First-principles data

cubic RbGd2F7 [Fd-3m, cubic] was studied in PBE, where its magnetization M equals 0.00 Bohr magnetons per atom. Within r²SCAN, monoclinic Ca9Ag2Zn7 [P2/m, monoclinic] is found to have a density ρ of 3.35 g/cm³, an atomization energy per atom of 2.14 eV/atom and a DOS at the Fermi level of 0.691 per eV per atom. K6OSeI2 [Fm-3m] was studied in r²SCAN, where its density ρ equals 2.61 g/cm³, its ΔE vs. competing phases equals 65 meV atom⁻¹ and its atomization energy per atom equals 2.68 eV/atom. Within r²SCAN, cubic perovskite BaPuO3 is found to have a calculated VBM–CBM gap of 1.12 eV. Within r²SCAN, trigonal ThIr2P2 [P3121, trigonal] is found to have a magnetization M of 0.00 Bohr magnetons per atom. CoFeSe2 [P-4m2] was studied in r²SCAN+rVV10, where its magnetization M equals 0.00 Bohr magnetons per atom. monoclinic NaPb2PdF11 [C2/m, monoclinic] was studied in r²SCAN, where its density ρ equals 5.29 g/cm³, its ΔE vs. competing phases equals 67 meV atom⁻¹ and its atomization energy per atom equals 3.44 eV/atom. Within r²SCAN+D4, triclinic PNH3Br3 [P-1, triclinic] is found to have a volume of 20.0 Å³/atom. Within HSE06, K3Na(SO4)2 [P-3m1] is found to have a calculated VBM–CBM gap of 7.26 eV. tetragonal InSb [P42/mnm, tetragonal] was studied in r²SCAN, where its density ρ equals 5.28 g/cm³ and its ΔE vs. competing phases equals 71 meV atom⁻¹. Experimentally, InSb (F-43m) has a density of 5.775 g/cm³ (298 K). Within r²SCAN+rVV10, trigonal Cs2LiScBr6 [P-3m1, trigonal] is found to have a volume of 31.7 Å³/atom. Within an optimally tuned hybrid with spin-orbit coupling, cubic Ca4SeS3 [I-43m, cubic] is found to have a calculated VBM–CBM gap of 3.99 eV. Within PBE, monoclinic Y2OsIr3B4 [C2, monoclinic] is found to have a shear elastic modulus of 44 GPa and a Young's modulus (Y) of 124 GPa. monoclinic Cs2Co2O5 [C2, monoclinic] was studied in r²SCAN+U, where its magnetization M equals 0.00 Bohr magnetons per atom. Within r²SCAN+rVV10, LaAlCrS4 [I-4] is found to have an E_f of -1.60 eV/atom. Within r²SCAN, HoNiSe [P63/mmc] (remark: 4f levels left out) is found to have a calculated VBM–CBM gap of 0.00 eV. cubic ZnRh2Se4 [Fd-3m, cubic] was studied in r²SCAN, where its volume equals 20.4 Å³/atom. tetragonal Lu2MgSe4 [I-4m2, tetragonal] was studied in r²SCAN+rVV10, where its density ρ equals 6.73 g/cm³ and its atomization energy per atom equals 4.94 eV/atom. wurtzite AlN [P63mc] was studied in AFQMC on cohesion (with the RPA's size correction), where its auxiliary-field QMC cohesive energy E_coh equals 5.84 eV/atom and its fraction of the cohesive energy due to electron correlation equals 34 %. Experimentally, it has a cohesive energy of 5.76 eV per atom (heats of formation). monoclinic NaMnF4 [C2/m, monoclinic] (start: r²SCAN) was studied in G0W0 from r²SCAN, where its r2SCAN+G0W0 band gap equals 5.30 eV, its minimum spin-conserving direct band gap (r2SCAN+G0W0) equals 5.31 eV, its spin splitting of the conduction band edge (r2SCAN+G0W0) equals 1.53 eV and its valence band edge spin splitting (G0W0 on r2SCAN) equals 2.65 eV. orthorhombic LiSmO2 [Pnma, orthorhombic] was studied in r²SCAN, where its volume equals 11.9 Å³/atom. Within r²SCAN, MgNi(CN)2 [R-3m] is found to have an E_f of -0.14 eV/atom. Within r²SCAN+rVV10, orthorhombic Rb2AgPS4 [Ibam, orthorhombic] is found to have a density ρ of 3.32 g/cm³, a ΔE vs. competing phases of 84 meV atom⁻¹ and an atomization energy per atom of 3.40 eV/atom. BeMnO2 [I-42d] was studied in r²SCAN, where its density ρ equals 4.28 g/cm³, its ΔE vs. competing phases equals 56 meV atom⁻¹ and its atomization energy per atom equals 5.56 eV/atom.